At the WC level, Al$_2$CoSi (P6$_3$/mmc) shows a ΔE$_f$ of -0.33 eV per atom. At the r2SCAN+D4+SOC level, ordered CdCuS$_{1.75}$Se$_{0.25}$ (P3m1) shows a ΔE$_f$ of -0.47 eV per atom.